Computed values

Within DFT-r2SCAN, Nb3Lu in contact with amorphous ZrO2 (remark: a learned potential made the glass) is found to have a work function of the parted electrode of 3.26 eV and a unrelaxed work of separation of 4.09 J/m².
AgIr in contact with amorphous Al2O3 was studied in DFT-r2SCAN (remark: a learned potential made the glass), where its work function of the parted electrode equals 4.12 eV and its unrelaxed work of separation equals 0.694 J/m².
Ti3Tl in contact with amorphous HfO2 was studied in DFT-r2SCAN (remark: a learned potential made the glass), where its work function of the parted electrode equals 3.51 eV and its unrelaxed work of separation equals 2.75 J/m².
Within DFT-r2SCAN, W3Au in contact with amorphous Al2O3 (remark: a learned potential made the glass) is found to have a work function of the parted electrode of 4.45 eV and a unrelaxed work of separation of 1.42 J/m².
Within DFT-r2SCAN, MoW in contact with amorphous ZrO2 (remark: a learned potential made the glass) is found to have a work function of the parted electrode of 4.08 eV and a unrelaxed work of separation of 2.90 J/m².
Within DFT-r2SCAN, HfW in contact with amorphous Al2O3 (remark: a learned potential made the glass) is found to have a work function of the parted electrode of 3.50 eV and a unrelaxed work of separation of 3.59 J/m².
Within DFT-r2SCAN, Mn3Ba on amorphous Al2O3 (remark: a learned potential made the glass) is found to have a work function of the parted electrode of 2.27 eV and a unrelaxed work of separation of 1.74 J/m².
AlPt in contact with amorphous HfO2 was studied in DFT-r2SCAN (remark: a learned potential made the glass), where its work function of the parted electrode equals 4.38 eV and its unrelaxed work of separation equals 2.06 J/m².
Fe3Tc in contact with amorphous Al2O3 was studied in DFT-r2SCAN (remark: a learned potential made the glass), where its work function of the parted electrode equals 4.18 eV and its unrelaxed work of separation equals 1.90 J/m².
Within DFT-r2SCAN, AgNi in contact with amorphous HfO2 (remark: a learned potential made the glass) is found to have a work function of the parted electrode of 4.24 eV and a unrelaxed work of separation of 0.786 J/m².
Within DFT-r2SCAN, Nb3Al in contact with amorphous HfO2 (remark: a learned potential made the glass) is found to have a work function of the parted electrode of 3.84 eV and a unrelaxed work of separation of 2.65 J/m².
YZn in contact with amorphous HfO2 was studied in DFT-r2SCAN (remark: a learned potential made the glass), where its work function of the parted electrode equals 2.97 eV and its unrelaxed work of separation equals 3.13 J/m².
Lu3Hf in contact with amorphous ZrO2 was studied in DFT-r2SCAN (remark: a learned potential made the glass), where its work function of the parted electrode equals 3.21 eV and its unrelaxed work of separation equals 4.71 J/m².
Within DFT-r2SCAN, Hf3Ti in contact with amorphous Al2O3 (remark: a learned potential made the glass) is found to have a work function of the parted electrode of 3.49 eV and a unrelaxed work of separation of 4.33 J/m².
Co3Al in contact with amorphous HfO2 was studied in DFT-r2SCAN (remark: a learned potential made the glass), where its work function of the parted electrode equals 4.21 eV and its unrelaxed work of separation equals 2.32 J/m².
MgTa in contact with amorphous HfO2 was studied in DFT-r2SCAN (remark: a learned potential made the glass), where its work function of the parted electrode equals 3.41 eV and its unrelaxed work of separation equals 1.94 J/m².
Within DFT-r2SCAN, Zr3Mo in contact with amorphous HfO2 (remark: a learned potential made the glass) is found to have a work function of the parted electrode of 3.43 eV and a unrelaxed work of separation of 3.65 J/m².
Within DFT-r2SCAN, TiV in contact with amorphous HfO2 (remark: a learned potential made the glass) is found to have a work function of the parted electrode of 3.71 eV and a unrelaxed work of separation of 3.88 J/m².
Mn3Ti in contact with amorphous ZrO2 was studied in DFT-r2SCAN (remark: a learned potential made the glass), where its work function of the parted electrode equals 3.81 eV and its unrelaxed work of separation equals 3.74 J/m².
Within DFT-r2SCAN, CaPt in contact with amorphous HfO2 (remark: a learned potential made the glass) is found to have a work function of the parted electrode of 2.62 eV and a unrelaxed work of separation of 2.39 J/m².
Within DFT-r2SCAN, IrTl in contact with amorphous HfO2 (remark: a learned potential made the glass) is found to have a work function of the parted electrode of 3.72 eV and a unrelaxed work of separation of 0.331 J/m².
Within DFT-r2SCAN, Mn3Co in contact with amorphous HfO2 (remark: a learned potential made the glass) is found to have a work function of the parted electrode of 4.33 eV and a unrelaxed work of separation of 2.77 J/m².
Within DFT-r2SCAN, CdTi in contact with amorphous Al2O3 (remark: a learned potential made the glass) is found to have a work function of the parted electrode of 3.73 eV and a unrelaxed work of separation of 1.31 J/m².